| crystal | space group | method | theoretical band gap [eV] |
|---|---|---|---|
| tetragonal RbLiWO₄ | I-4 | HSE06 | 6.51 |
| orthorhombic LiNi₃N | Cmcm | r2SCAN | 0.00 |